With DFT (PBEsol), we obtain for a tetragonal Hf1 Zn8(110) slab in I4/mmm (11.7 Å thick) a DOS near EF (about ±0.2 eV) of 0.397 states/eV per atom.
With r2SCAN meta-GGA, we obtain for a tetragonal Hf3 Si1(100) slab in I4/mmm (8.2 Å thick) a DOS near EF (about ±0.2 eV) of 0.972 states/eV per atom.
With HSE12, we obtain for hexagonal In3 Mg3 Pt2 Rh1 in P-62m a DOS near EF (about ±0.2 eV) of 0.376 states/eV per atom.
Calculations on a slab model of the (10-11) surface of Ga8 Mg1 Pd6 (around 12 Å in thickness, indices relative to the ordered structure's axes) with DFT-LDA yield a DOS near EF (about ±0.2 eV) of 0.301 states/eV per atom.
With rev-vdW-DF2, we obtain for the (110) surface of Ti3Ir in Fm-3m (4.4 Å film) a DOS near EF (about ±0.2 eV) of 1.884 states/eV per atom.
With DFT (PBEsol), we obtain for the (110) surface of V3Mn2Co in P4/mmm (8.1 Å film) a DOS near EF (about ±0.2 eV) of 0.937 states/eV per atom, an electron spin polarization in an energy window around EF of 12.62 % and a largest single-site spin moment (m_max) of 0.725 μB.
With r2SCAN meta-GGA, we obtain for a slab model of the (100) surface of Ca1 In2 Pd4 (ca. 8 Å thick, in the ordered crystal's own setting, outermost In sites occupied by Tl) (remark: doubtful) a DOS near EF (about ±0.2 eV) of 0.439 states/eV per atom.
Calculations on monoclinic Au5 Ni1 in C2/m with r2SCAN meta-GGA yield a DOS near EF (about ±0.2 eV) of 0.418 states/eV per atom.
Calculations on a slab model of the (101) surface of Co1 Nb2 (about 10 Å thick, with iron in place of the outermost cobalt) with DFT-LDA yield a DOS near EF (about ±0.2 eV) of 1.227 states/eV per atom.
Calculations on an orthorhombic B6 Ni3 Y2(010) slab in Cmmm (8.6 Å thick) with r2SCAN meta-GGA yield a DOS near EF (about ±0.2 eV) of 0.509 states/eV per atom.
With r2SCAN+rVV10+SOC, we obtain for a trigonal Al1 C1 Nb1 Zr1(11-20) slab in P-3m1 (8.0 Å thick) a DOS near EF (about ±0.2 eV) of 0.602 states/eV per atom.
With DFT (PBEsol), we obtain for monoclinic Mo1 Ru1 in C2 a DOS near EF (about ±0.2 eV) of 0.961 states/eV per atom.